Calculated properties

DD-PBE0 on HSE06 geometries predicts that Li on Al's site next to Sc on Al's site in wurtzite AlN (space group P63mc) (charge -1, spin 1/2, about Cs symmetry, nucleus: N with 3 Al at 1.84 to 1.89 Å, 1 Li at 1.98 Å and 1 Sc at 2.78 Å, 3.35 Å from the atom with the most spin) has an a_iso(¹⁴N) of 2.37 MHz, a ¹⁴N anisotropic hyperfine constant b (A∥ = a + 2b) of 1.40 MHz, an e²Qq/h (¹⁴N) of 1.03 MHz and a site spin magnetisation (Voronoi-cell integration) of 0.025 electrons.
ωB97X-D3(BJ) predicts that the gas-phase ligand exchange HfHCl3 + SiH4 → HfH2Cl2 + SiH3Cl has an activation entropy at 298 K and 1 bar relative to the separated reactants on the singlet surface of -151.1 J/(mol K) and a zero-point energy correction to the activation enthalpy from separated reactants (singlet pathway) of 10.5 kJ/mol.
r²SCAN ΔSCF on r²SCAN+rVV10 geometries gives a C atom (bonded to 2 H, C and Al; C-C 1.54 Å, C-Al 1.98 Å) of intact adsorbed AlEt3 on pristine (1̄11) facet of m-ZrO₂ (θ = 0.75 nm⁻²) (remark: its lab check passed, but had no case like this) a C 1s core-level binding energy (CLBE, from the surface's pre-adsorption vacuum level, aligned to one measured peak) of 287.99 eV.
HSE06 ΔSCF on r²SCAN+rVV10 geometries predicts that a C atom (bonded to 2 H and 2 C; one of 2 alike) of intact adsorbed Ru(EtCp)2 on amorphous HfO₂ surface at a coverage of 6.7 F atoms per nm² (θ = 0.84 nm⁻²) (remark: its lab check passed, but had no case like this; one small patch, and a learned potential made the glass; the surface is metastable, as it has a lower form) has a C 1s core-level binding energy (CLBE, from the surface's pre-adsorption vacuum level, aligned to one measured peak) of 290.26 eV.
optB88-vdW//rev-vdW-DF2 predicts that the reaction Rh(cod)(Cp)* → Rh(cod)* + (Cp)* on Rh(111) precovered with 1.3 (Cp) per nm² (1.57 nm² cell, cod: 1,5-cyclooctadiene) (remark: the same calculation in rev-vdW-DF2 missed its lab check on clean surfaces' barriers; the path may rise further; any barrier to entering the layer is left out; only an estimate, as no saddle converged) has a TS energy vs. gas-phase reactant of -0.64 eV.
detailed balance with unit sticking on optB88-vdW//rev-vdW-DF2 gives CH3 adsorbed on Mo/Si-terminated tetragonal MoSi2(110) (remark: the same calculation in rev-vdW-DF2 missed its lab check on binding energies) a log10 k_des(200 °C) in s⁻¹ of -3.5, a log10 k_des(300 °C) in s⁻¹ of 0.1 and a log10 k_des(400 °C) in s⁻¹ of 2.5.
r²SCAN+rVV10 predicts that a shorted capacitor of polar (Pca21) ZrO2 (001) between W(110) electrodes (8 cation planes thick, bcc W strained to fit the film, abrupt single-domain model, polarization counted from cubic fluorite, with 1/2 N added for each outermost cation at its top interface, polarized toward the top interface, at the interface that the polarization points toward) (remark: not checked against measurements; the film reconstructed here) has a maximum protrusion of film oxygen beyond the film's outermost cations of 1.29 Å.
HISS gives Cr on La's site in hexagonal La2O3 (space group P-3m1) (net spin 1 μB at charge +4 and 0 μB at charge +3) (remark: an unsure charge correction; the host also self-traps holes; such values missed their lab check) an E_opt (vertical), hole photoionization to the valence band from charge +4 of 2.09 eV.
r²SCAN+rVV10//rev-vdW-DF2 gives the reaction Ru(cymene)(tmm)* + O* → Ru(cyclo[C(CH(CH3)2)CHCHC(CH2)CHCH])(tmm)* + OH* on Ru(0001) precovered with 7.5 O per nm² (1.59 nm² cell, cymene: p-cymene, tmm: trimethylenemethane) (remark: the same calculation in rev-vdW-DF2 missed its lab check on clean surfaces' barriers; the clean surface's cell may differ in width) a ΔΔE_TS (covered − clean, each vs. gas phase) of 1.18 eV.
DFT-HSE06 gives H interstitial near the Si(001) interface with Al₂O₃ (0.5 Å into the amorphous Al2O3 from interface 1, the upper (001) face of Si against Al2O3, bonded to 1 O at charge +1, bonded to 1 Al at charge -1) (remark: one site in one model) a total spin magnetic moment (q = -1) of 0.00 μ_B, a nearest-neighbor distance of the H atom, to Al, charge state -1 of 1.659 Å and a q_IAO(H), charge state -1 of -0.28 e.
PBEsol on HSE06 geometries predicts that the Be_Si–Cl_C pair in 4H-silicon carbide (4H polytype, charge 0, spin 1/2, on the hexagonal site of C and the quasi-cubic site of Si, about C1 symmetry, nucleus: C with 4 Si at 1.83 to 1.90 Å, 1.83 Å from the atom with the most spin, the lower in isotropic coupling's size of 2 such) has an isotropic ¹³C hyperfine coupling constant of 22.1 MHz, a dipolar part of the ¹³C hyperfine interaction, (A∥ − A_iso)/2 of 1.98 MHz and a site spin magnetisation (Voronoi-cell integration) of 0.029 electrons.
transition-state theory on rev-vdW-DF2//r²SCAN+rVV10 predicts that the ligand transfer F* + SiI(CH3)3 → I* + SiF(CH3)3, which hands I to a top Zn atom (originally bonded to 4 F and 1 O) on fluorinated ZnO(101̄0) in the wurtzite structure, 11.9×10¹⁴ F/cm² (periodic surface cell, 1.34 nm² in area) (remark: r2SCAN+rVV10 missed its lab check on barriers; a higher saddle may lie on the way; the surface is metastable, as it has a lower form) has a log10 of the rate constant (s⁻¹) from the adsorbed state at 150 °C of 8.9, a log10 of the rate constant (s⁻¹) from the adsorbed state at 250 °C of 9.7 and a log10 of the rate constant (s⁻¹) from the adsorbed state at 350 °C of 10.2.
DFT-HSE06 gives Mgᵢ in orthorhombic antimony selenide (space group Pnma) (remark: a further charge may be stable; a lower state may be missing; the guest may have taken a host atom's site; this method missed its lab check) a minimum stable charge state of 0.00 e.
PBE0-D3(BJ)//ωB97X-D3(BJ) predicts that the gas-phase formation of Nb(OH)₃Cl₂ and HCl from Nb(OH)₂Cl₃ and H₂O by protonolysis (remark: the same calculation in ωB97M-V missed its lab check on transition metals' reaction enthalpies) has an enthalpy of reaction at 298 K of 7.8 kJ/mol.
HSE06 on r²SCAN+rVV10 geometries predicts that Be-Sn co-doped wurtzite AlN with 4.17% Be and 4.17% Sn on the cation sites (stress-free, single Al₄₄Be₂Sn₂N₄₈ special quasirandom structure, lowest-barrier path found without constraints for polarization reversal in 48 formula units) (remark: not checked against measurements) has a polarization reversal barrier of 87.6 meV per formula unit.
DFT-r2SCAN gives Al₀.₆₇Sc₀.₃₃N:Ca,Ti (2.08 and 2.08 cat%, respectively), layered hexagonal structure with the layers fixed flat (cell and ions relaxed to zero stress, single Al₃₀Sc₁₆TiCaN₄₈ SQS cell) (remark: not checked against measurements) a ΔE vs. wurtzite (B4) of 76.7 meV per formula unit.
HSE06//r²SCAN+rVV10 predicts that the reaction H(surface) + 1/2 Cl2(g) → Cl(surface) + 1/2 H2(g) on Ge(110) with one H on every top Ge atom after H→Cl exchange of 8.8 per nm² (periodic surface cell, 1.36 nm² in area) (remark: r2SCAN+rVV10 missed its lab check on metals) has a mean differential reaction energy over the range from zero to this coverage of -1.21 eV.
DFT-PBEsol gives diffusion of C_i along the (011) twin interface in NiSi (MnP type) (remark: not checked against measurements) a segregation energy of the defect from the NiSi lattice interior (negative = trapped at the boundary) of -0.65 eV.
RPBE//r²SCAN+rVV10 predicts that the reaction O-BCl2* + H2O → O-BCl(OH)* + HCl (co-reactant's ligand exchange; following O-H* + BCl3 → O-BCl2* + HCl; the grafted B is bonded to one O and one OH of the surface) on OH-terminated amorphous InGaZnO₄ (6.9 OH/nm²) (slab model with a 1.16 nm² lateral cell) (remark: not checked against measurements; one patch of a glass that a learned potential made; the starting surface has a lower form) has a reaction energy ΔE, separated reactants → separated products, at the most favorable site found of -0.38 eV.
HSE06 ΔSCF on r²SCAN+rVV10 geometries gives a surface O atom (bonded to H and Si, and to Al of the adsorbate; 3.4 Å below the adsorbate-free surface's top heavy atom) beside intact adsorbed AlMeCl2 on TMS-functionalized α-cristobalite SiO₂(101) with 2.4 O-TMS and 2.4 OH per nm² (θ = 0.61 nm⁻²) (remark: its lab check passed, but had no case like this; one of several forms of this termination) an O 1s core-level binding energy (CLBE, from the surface's pre-adsorption vacuum level, aligned to one measured peak) of 539.44 eV and an O 1s relative binding energy (substrate line set to zero) of 2.21 eV.
DFT-HSE06 gives the Mg_Ga–Zn_Ga pair in β-gallium oxide (space group C2/m) (global-minimum configuration found for each charge state) (remark: the pair may not be bound; the supercell may bias an open shell's anisotropy; its two charges lie on unlike sites or axes; not checked against measurements) a thermodynamic transition level ε(-1/-2) relative to the valence band maximum at a hydrostatic volumetric strain of -1.5% of 1.599 eV, a thermodynamic transition level ε(-1/-2) relative to the valence band maximum at a hydrostatic volumetric strain of +1.5% of 1.600 eV, a Fermi level above EV at which the stable charge state changes between -1 and -2, with -2% biaxial strain in the (001) plane of 1.564 eV, a Fermi level above EV at which the stable charge state changes between -1 and -2, with +2% biaxial strain in the (001) plane of 1.571 eV, a thermodynamic transition level ε(-1/-2) relative to the valence band maximum, uniaxial stress along [100] giving -1% strain of 1.576 eV and a thermodynamic transition level ε(-1/-2) relative to the valence band maximum, uniaxial stress along [100] giving +1% strain of 1.624 eV.
rev-vdW-DF2 gives the reaction SiCl3* → SiCl2* + Cl* on Ni-terminated δ-Ni2Si(100) (axes b < a < c) precovered with 13.4 Si per nm² (1.05 nm² cell) (remark: this method missed its lab check on clean surfaces' barriers; the surface itself rearranges; the barrier may be too high, as the path starts above the reactants' lowest state; the saddle has no imaginary mode on a rigid slab) an activation barrier relative to the adsorbed reactant of 0.58 eV.
DFT-r2SCAN gives a Ga atom (neighbours O at 1.78, 1.79, 1.83 and 1.93 Å; nearest metal In at 3.02 Å; 2.43 Å from the defect) at interstitial H (charge +1; as a hydroxyl; nearest metals Ga at 2.2 Å, Ga at 2.4 Å, Ga at 2.7 Å, Ga at 2.7 Å and Ga at 2.8 Å) in amorphous ternary oxide containing indium and gallium in a mole ratio of 1 to 2 (remark: not checked against measurements; a learned potential made the glass; includes a lasting rearrangement of the glass; without the cell's charged background, about 0.2 eV higher per unit of positive charge; with the core hole its sign may differ) an initial-state Ga 1s core-level binding energy shift relative to the Ga average in the defect-free film of 0.03 eV and a Ga 1s binding energy shift without final-state effects, relative to the same atom in the absence of the defect of 0.42 eV.
PBE0-D3(BJ)//ωB97X-D3(BJ) predicts that the gas-phase abstraction GaF3 + GeH3 → GaF2 + GeH3F has an enthalpy of reaction at 298 K of -22.4 kJ/mol.